[r²SCAN] non-crystalline In–Ga–Zn oxide with [In]:[Ga]:[Zn] = 1:1:2, Ga atom (bonded to 4 O; 3.29 Å from the defect) at an O vacancy holding one H (charge -1; as H on metal; the missing O was bonded to 1 Ga and 2 Zn; nearest metals Zn at 1.6 Å, Ga at 1.7 Å, Zn at 2.1 Å, Zn at 3.2 Å and Ga at 3.3 Å) (remark: not checked against measurements; a learned potential made the glass; it may ionize in a larger cell; metals trap two of the electrons, and in HSE06 such forms are almost never as stable as charge +1; without the cell's charged background, about 0.2 eV higher per unit of positive charge; with the core hole its sign may differ): initial-state ΔBE(Ga 1s) vs. the Ga mean in the defect-free film = -0.01 eV, initial-state Ga 1s core-level binding energy shift relative to the same atom in the defect-free structure = -0.10 eV
[r²SCAN] amorphous indium-gallium oxide (1:1 In:Ga), Ga atom (bonded to 5 O; 3.53 Å from the defect) at an O vacancy holding one H (charge -1; as H on metal; the missing O was bonded to 3 In and 1 Ga; nearest metals Ga at 1.7 Å, In at 2.0 Å, In at 2.4 Å, In at 2.7 Å and In at 2.9 Å) (remark: not checked against measurements; a learned potential made the glass; the structure isn't a minimum in HSE06; it may ionize in a larger cell; metals trap two of the electrons, and in HSE06 such forms are almost never as stable as charge +1; without the cell's charged background, about 0.2 eV higher per unit of positive charge; with the core hole its sign may differ): initial-state ΔBE(Ga 1s) vs. the Ga mean in the defect-free film = -0.18 eV, initial-state Ga 1s core-level binding energy shift relative to the same atom in the defect-free structure = -0.15 eV
[r²SCAN] non-crystalline In–Ga–Zn oxide with [In]:[Ga]:[Zn] = 2:1:2, Ga atom (bonded to 5 O; 3.79 Å from the defect) at an O vacancy with one H 2.3 Å away (charge -1; as H on metal; the missing O was bonded to 2 In and 1 Zn; the metals nearest to the vacant site are In at 1.6 Å, In at 1.8 Å, Zn at 2.3 Å, Zn at 2.8 Å and Zn at 3.3 Å) (remark: not checked against measurements; a learned potential made the glass; metals trap two of the electrons, and in HSE06 such forms are almost never as stable as charge +1; without the cell's charged background, about 0.2 eV higher per unit of positive charge; with the core hole its sign may differ): initial-state ΔBE(Ga 1s) vs. the Ga mean in the defect-free film = 0.06 eV, initial-state Ga 1s core-level binding energy shift relative to the same atom in the defect-free structure = -0.08 eV
[r²SCAN] amorphous In-Ga-Zn oxide (In:Ga:Zn = 5:1:6), Ga atom (bonded to 4 O; 3.71 Å from the defect) at interstitial H (charge -1; as H on metal; nearest metals Zn at 1.6 Å, In at 2.6 Å, Zn at 2.7 Å, Ga at 3.1 Å and Zn at 3.1 Å) (remark: not checked against measurements; a learned potential made the glass; usually not the lowest form at this charge; includes a lasting rearrangement of the glass; without the cell's charged background, about 0.2 eV higher per unit of positive charge; with the core hole its sign may differ): initial-state ΔBE(Ga 1s) vs. the Ga mean in the defect-free film = 0.16 eV, initial-state Ga 1s core-level binding energy shift relative to the same atom in the defect-free structure = 0.18 eV
[r²SCAN] am-Ga2O3, Ga atom (bonded to 4 O; 3.22 Å from the defect) at interstitial H (charge -1; as H on metal; nearest metals Ga at 1.6 Å, Ga at 2.3 Å, Ga at 3.0 Å, Ga at 3.1 Å and Ga at 3.2 Å) (remark: not checked against measurements; a learned potential made the glass; usually not the lowest form at this charge; without the cell's charged background, about 0.2 eV higher per unit of positive charge; with the core hole its sign may differ): initial-state ΔBE(Ga 1s) vs. the Ga mean in the defect-free film = -0.18 eV, initial-state Ga 1s core-level binding energy shift relative to the same atom in the defect-free structure = -0.08 eV
[r²SCAN] amorphous gallium-zinc oxide (2:1 Ga:Zn), Ga atom (bonded to 4 O; 3.65 Å from the defect) at an O vacancy (charge +2; the missing O was bonded to 2 Ga and 2 Zn; nearest metals Ga at 2.1 Å, Ga at 2.3 Å, Zn at 2.4 Å, Zn at 2.7 Å and Ga at 3.6 Å) (remark: not checked against measurements; a learned potential made the glass; without the cell's charged background, about 0.2 eV higher per unit of positive charge; with the core hole its sign may differ): initial-state ΔBE(Ga 1s) vs. the Ga mean in the defect-free film = 0.04 eV, initial-state Ga 1s core-level binding energy shift relative to the same atom in the defect-free structure = 0.19 eV
[r²SCAN] amorphous indium-gallium oxide (1:5 In:Ga), Ga atom (bonded to 4 O; 2.11 Å from the defect) at an O vacancy with two H 4.0 and 5.8 Å away (charge +2; as one H on metal and a hydroxyl; the missing O was bonded to 3 Ga; the metals nearest to the vacant site are Ga at 2.1 Å, Ga at 2.2 Å, Ga at 2.6 Å, Ga at 2.8 Å and Ga at 3.0 Å) (remark: not checked against measurements; a learned potential made the glass; includes a lasting rearrangement of the glass; without the cell's charged background, about 0.2 eV higher per unit of positive charge; with the core hole its sign may differ): initial-state ΔBE(Ga 1s) vs. the Ga mean in the defect-free film = 0.95 eV, initial-state Ga 1s core-level binding energy shift relative to the same atom in the defect-free structure = 0.40 eV
[r²SCAN] amorphous In-Ga oxide (In:Ga = 2:1), Ga atom (bonded to 5 O; 3.91 Å from the defect) at an O vacancy holding one H (charge +1; as H on metal; the missing O was bonded to 2 In and 2 Ga; nearest metals Ga at 2.0 Å, In at 2.0 Å, In at 2.2 Å, Ga at 2.5 Å and Ga at 3.7 Å) (remark: not checked against measurements; a learned potential made the glass; without the cell's charged background, about 0.2 eV higher per unit of positive charge; with the core hole its sign may differ): initial-state ΔBE(Ga 1s) vs. the Ga mean in the defect-free film = -0.07 eV, initial-state Ga 1s core-level binding energy shift relative to the same atom in the defect-free structure = 0.05 eV
[r²SCAN] amorphous indium-gallium oxide (1:2 In:Ga), Ga atom (bonded to 5 O; 2.39 Å from the defect) at an O vacancy holding two H (charge +2; as one H on metal and a hydroxyl; the missing O was bonded to 2 In and 1 Ga; nearest metals Ga at 1.9 Å, In at 2.7 Å, Ga at 3.0 Å, Ga at 3.2 Å and In at 3.4 Å) (remark: not checked against measurements; a learned potential made the glass; without the cell's charged background, about 0.2 eV higher per unit of positive charge; with the core hole its sign may differ): initial-state ΔBE(Ga 1s) vs. the Ga mean in the defect-free film = 0.32 eV, initial-state Ga 1s core-level binding energy shift relative to the same atom in the defect-free structure = 0.77 eV
[r²SCAN] non-crystalline In–Ga–Zn oxide with [In]:[Ga]:[Zn] = 3:1:1, Ga atom (bonded to 5 O; to 6 O without the defect; 2.24 Å from the defect) at an O vacancy holding two H (charge +2; as one H on metal and a hydroxyl; the missing O was bonded to 1 In and 2 Ga; nearest metals Ga at 1.9 Å, Ga at 2.2 Å, In at 2.8 Å, In at 3.4 Å and In at 3.5 Å) (remark: not checked against measurements; a learned potential made the glass; without the cell's charged background, about 0.2 eV higher per unit of positive charge; with the core hole its sign may differ): initial-state ΔBE(Ga 1s) vs. the Ga mean in the defect-free film = 0.10 eV, initial-state Ga 1s core-level binding energy shift relative to the same atom in the defect-free structure = 0.42 eV
[r²SCAN] non-crystalline In–Ga–Zn oxide with [In]:[Ga]:[Zn] = 2:3:1, Ga atom (bonded to 4 O; 3.74 Å from the defect) at an O vacancy (charge +2; the missing O was bonded to 1 In and 2 Ga; nearest metals Ga at 2.0 Å, In at 2.0 Å, Ga at 3.0 Å, Ga at 3.1 Å and Ga at 3.5 Å) (remark: not checked against measurements; a learned potential made the glass; without the cell's charged background, about 0.2 eV higher per unit of positive charge; with the core hole its sign may differ): initial-state ΔBE(Ga 1s) vs. the Ga mean in the defect-free film = 0.60 eV, initial-state Ga 1s core-level binding energy shift relative to the same atom in the defect-free structure = 0.50 eV
[r²SCAN] amorphous In-Ga-Zn oxide (In:Ga:Zn = 1:3:2), Ga atom (with a share of the trapped electrons; neighbours O at 1.86, 1.87 and 1.89 Å; nearest metal In at 2.54 Å; 3.36 Å from the defect) at interstitial H (charge -1; as a hydroxyl; nearest metals Ga at 2.4 Å, Ga at 2.7 Å, Ga at 2.7 Å, In at 2.7 Å and In at 2.8 Å) (remark: not checked against measurements; a learned potential made the glass; metals trap two of the electrons, and in HSE06 such forms are almost never as stable as charge +1; without the cell's charged background, about 0.2 eV higher per unit of positive charge; with the core hole its sign may differ): initial-state ΔBE(Ga 1s) vs. the Ga mean in the defect-free film = 0.11 eV, initial-state Ga 1s core-level binding energy shift relative to the same atom in the defect-free structure = 0.29 eV
[r²SCAN] non-crystalline In–Ga–Zn oxide with [In]:[Ga]:[Zn] = 1:4:1, Ga atom (bonded to 5 O; 3.39 Å from the defect) at an O vacancy holding one H (charge +1; as H on metal; the missing O was bonded to 1 In and 2 Ga; nearest metals Ga at 2.1 Å, In at 2.5 Å, Ga at 2.6 Å, Ga at 3.2 Å and Ga at 3.4 Å) (remark: not checked against measurements; a learned potential made the glass; without the cell's charged background, about 0.2 eV higher per unit of positive charge; with the core hole its sign may differ): initial-state ΔBE(Ga 1s) vs. the Ga mean in the defect-free film = -0.45 eV, initial-state Ga 1s core-level binding energy shift relative to the same atom in the defect-free structure = 0.03 eV
[r²SCAN] non-crystalline In–Ga–Zn oxide with [In]:[Ga]:[Zn] = 1:2:1, Ga atom (bonded to 4 O; 3.26 Å from the defect) at an O vacancy (charge 0; the missing O was bonded to 1 In and 2 Ga; nearest metals Ga at 1.6 Å, Ga at 1.6 Å, In at 2.9 Å, Ga at 3.1 Å and Zn at 3.1 Å) (remark: not checked against measurements; a learned potential made the glass; with the core hole its sign may differ): initial-state ΔBE(Ga 1s) vs. the Ga mean in the defect-free film = 0.62 eV, initial-state Ga 1s core-level binding energy shift relative to the same atom in the defect-free structure = 0.01 eV
[r²SCAN] amorphous Ga-Zn oxide (Ga:Zn = 5:1), Ga atom (with a share of the trapped electrons; neighbours O at 1.92, 1.95, 2.00 and 2.01 Å; nearest metal Ga at 2.53 Å; 1.65 Å from the defect) at an O vacancy (charge 0; the missing O was bonded to 3 Ga; nearest metals Ga at 1.5 Å, Ga at 1.6 Å, Ga at 2.3 Å, Ga at 3.4 Å and Ga at 3.4 Å) (remark: not checked against measurements; a learned potential made the glass; with the core hole its sign may differ): initial-state ΔBE(Ga 1s) vs. the Ga mean in the defect-free film = -0.11 eV, initial-state Ga 1s core-level binding energy shift relative to the same atom in the defect-free structure = 0.15 eV
[r²SCAN] non-crystalline In–Ga–Zn oxide with [In]:[Ga]:[Zn] = 1:3:6, Ga atom (bonded to 4 O; 3.58 Å from the defect) at an O vacancy (charge +2; the missing O was bonded to 4 Zn; nearest metals Zn at 2.4 Å, Zn at 2.8 Å, Zn at 3.0 Å, Zn at 3.1 Å and Ga at 3.6 Å) (remark: not checked against measurements; a learned potential made the glass; includes a lasting rearrangement of the glass; without the cell's charged background, about 0.2 eV higher per unit of positive charge; with the core hole its sign may differ): initial-state ΔBE(Ga 1s) vs. the Ga mean in the defect-free film = 0.19 eV, initial-state Ga 1s core-level binding energy shift relative to the same atom in the defect-free structure = -0.14 eV